crystal, symmetry, case, theory, average Se 3d5/2 binding energy (core-hole method) [eV], ΔE_B of Se 3d5/2 (max − min over sites) [eV]
In2YbSe4, "Cccm, No. 66", -, "r²SCAN, with a core hole", 54.55, 0.02
Se5O4, P2, element: Se, "r²SCAN, with a core hole", 56.01, 4.37